Computed values

r²SCAN predicts that Y4ZrTiZn6 intermetallic (C2/m) (remark: doubtful: two programs disagree under PBEsol) has a D(E) averaged from about 0.4 eV below to about 0.4 eV above EF of 0.636 states/eV per atom and a largest on-site spin moment of 1.538 μB.
LDA gives yttrium cobalt platinum boride (Y2CoPtB) (P4/mmm) a D(E) averaged from about 0.4 eV below to about 0.4 eV above EF of 0.677 states/eV per atom.
PBEsol+SOC predicts that rock-salt HfN (Fm-3m) has a D(E) averaged from about 0.4 eV below to about 0.4 eV above EF of 0.291 states/eV per atom.
GGA-PBEsol gives FeIr3Rh (Cm) (remark: not the ground state) a D(E) averaged from about 0.4 eV below to about 0.4 eV above EF of 1.065 states/eV per atom, a spin polarization near the Fermi level of 2.50 %, an arithmetic mean of the Voigt and Reuss shear moduli of 182.7 GPa, a VRH Young's modulus of 457.4 GPa, a highest zone-center phonon frequency of the computed cell of 225.8 cm^-1 and a largest on-site spin moment of 2.455 μB.
mBEEF gives BaSrLaCa3 (I4/mmm) a D(E) averaged from about 0.4 eV below to about 0.4 eV above EF of 1.488 states/eV per atom.
r²SCAN gives Y2MnRe3Al4C2 (Fmmm) (same cell size and shape as Y2MnFe3Al4C2) a D(E) averaged from about 0.4 eV below to about 0.4 eV above EF of 0.417 states/eV per atom, a spin polarization near the Fermi level of -0.58 % and a largest on-site spin moment of 1.599 μB.
HSE predicts that PtCuTe4 (P2/m) has a D(E) averaged from about 0.4 eV below to about 0.4 eV above EF of 0.360 states/eV per atom.
rMS-RPBEl gives La2CuOsSi6 (Amm2) a D(E) averaged from about 0.4 eV below to about 0.4 eV above EF of 0.326 states/eV per atom.
r2SCAN+rVV10 gives barium iron oxide (Ba2FeO3) (Immm) a D(E) averaged from about 0.4 eV below to about 0.4 eV above EF of 0.130 states/eV per atom, a spin polarization near the Fermi level of 19.98 % and a largest on-site spin moment of 3.461 μB.
rVV10 gives iron cobalt sulfide (Fe3CoS4) (I-42m) a D(E) averaged from about 0.4 eV below to about 0.4 eV above EF of 0.479 states/eV per atom, an arithmetic mean of the Voigt and Reuss shear moduli of 32.08 GPa, a VRH Young's modulus of 80.43 GPa, a highest zone-center phonon frequency of the computed cell of 414.1 cm^-1, a mixing energy relative to FeS and CoS in the P4/nmm structure of -32.29 meV atom⁻¹ and a Poisson's ratio (Voigt–Reuss–Hill average) of 0.253.
r²SCAN gives Hf2ZrS2Te2Se2 (C2/m) a D(E) averaged from about 0.4 eV below to about 0.4 eV above EF of 0.153 states/eV per atom.
r²SCAN gives cobalt niobium silicide (Co2NbSi2) (Fmmm) a D(E) averaged from about 0.4 eV below to about 0.4 eV above EF of 0.496 states/eV per atom and a highest zone-center phonon frequency of the computed cell of 559.3 cm^-1.
optPBE-vdW gives Ca4ZnAg (I422) a D(E) averaged from about 0.4 eV below to about 0.4 eV above EF of 0.846 states/eV per atom.
BLYP predicts that Sr2Ag8ZnHg (P-6m2) has a D(E) averaged from about 0.4 eV below to about 0.4 eV above EF of 0.401 states/eV per atom.
HISS predicts that Mg5CdZn4Sn2 (I4/mmm) has a D(E) averaged from about 0.4 eV below to about 0.4 eV above EF of 0.299 states/eV per atom.
HSE12s gives MoRu2IrAl2 intermetallic (I4mm) a D(E) averaged from about 0.4 eV below to about 0.4 eV above EF of 0.344 states/eV per atom.
vdW-DF3-opt2 predicts that VMo3 intermetallic (Immm) has a D(E) averaged from about 0.4 eV below to about 0.4 eV above EF of 0.574 states/eV per atom.
HSE gives MgInGa4S8 (F-43m) a D(E) averaged from about 0.4 eV below to about 0.4 eV above EF of 0.163 states/eV per atom, an arithmetic mean of the Voigt and Reuss shear moduli of 17.18 GPa, a VRH Young's modulus of 47.96 GPa, an elastic stiffness coefficient c11 of 83.19 GPa, an elastic stiffness coefficient c12 of 73.66 GPa and an elastic stiffness coefficient c44 of 37.41 GPa.
GGA-PBEsol predicts that W8AlB3 (P422) has a D(E) averaged from about 0.4 eV below to about 0.4 eV above EF of 0.584 states/eV per atom, an arithmetic mean of the Voigt and Reuss shear moduli of 146.5 GPa, a VRH Young's modulus of 380.7 GPa, a highest zone-center phonon frequency of the computed cell of 586.1 cm^-1, a Poisson's ratio (Voigt–Reuss–Hill average) of 0.299 and a longitudinal wave velocity of the polycrystalline aggregate of 5.569 km s⁻¹.
r²SCAN gives ruthenium copper platinum oxide (Ru2CuPtO8) (Immm) (biaxially strained by -0.5% in the (100) plane) a D(E) averaged from about 0.4 eV below to about 0.4 eV above EF of 0.590 states/eV per atom, an E_strain of 0.513 meV atom⁻¹ and a mean in-plane stress σ∥ (positive = tensile) of -1.651 GPa.
LDA gives IrCo2Al2Ga intermetallic (I4/mmm) a D(E) averaged from about 0.4 eV below to about 0.4 eV above EF of 0.445 states/eV per atom and a largest on-site spin moment of 0.016 μB.
HSE gives titanium iridium oxide (TiIr3O8) (R-3) a D(E) averaged from about 0.4 eV below to about 0.4 eV above EF of 0.332 states/eV per atom.
SCAN gives TaAu (P4/nmm) (4 + 4 superlattice) a D(E) averaged from about 0.4 eV below to about 0.4 eV above EF of 0.556 states/eV per atom.
LDA gives Zr2Zn2Al3In intermetallic (Fmmm) a D(E) averaged from about 0.4 eV below to about 0.4 eV above EF of 0.268 states/eV per atom.
HSE predicts that MnCoNi10 intermetallic (C2/m) has a D(E) averaged from about 0.4 eV below to about 0.4 eV above EF of 0.334 states/eV per atom, a spin polarization near the Fermi level of -38.81 %, a largest on-site spin moment of 3.962 μB and a mixing energy relative to MnNi5 and CoNi5 in the Cmmm structure of 22.13 meV atom⁻¹.
GGA-PBEsol predicts that TaNb2N3 (P-62c) has a D(E) averaged from about 0.4 eV below to about 0.4 eV above EF of 0.162 states/eV per atom, a highest zone-center phonon frequency of the computed cell of 695.8 cm^-1 and a mixing energy relative to TaN and NbN in the P-62m structure of -5.108 meV atom⁻¹.
vdW-DF3-opt2 predicts that Ti5S2Se6Te2 (P3m1) (biaxially strained by -1% in the (0001) plane) has a D(E) averaged from about 0.4 eV below to about 0.4 eV above EF of 0.440 states/eV per atom, an E_strain of 1.844 meV atom⁻¹ and a mean in-plane stress σ∥ (positive = tensile) of -1.333 GPa.
WC gives Y2ZnAl3 intermetallic (P63/mmc) a D(E) averaged from about 0.4 eV below to about 0.4 eV above EF of 0.640 states/eV per atom.
optB88-vdW predicts that W2Nb2Te5Se3 (Pm) has a D(E) averaged from about 0.4 eV below to about 0.4 eV above EF of 0.499 states/eV per atom.
HSE gives LaTaNbIr2 intermetallic (F222) a D(E) averaged from about 0.4 eV below to about 0.4 eV above EF of 0.504 states/eV per atom, a highest zone-center phonon frequency of the computed cell of 258.0 cm^-1 and a mixing energy relative to LaTa2Ir2 and LaNb2Ir2 in the I4/mmm structure of 0.572 meV atom⁻¹.
BEEF-vdW gives rock-salt TaC (Fm-3m) a D(E) averaged from about 0.4 eV below to about 0.4 eV above EF of 0.321 states/eV per atom.
LDA gives hafnium tantalum vanadium carbide (Hf2Ta3VC6) (P-3m1) a D(E) averaged from about 0.4 eV below to about 0.4 eV above EF of 0.329 states/eV per atom.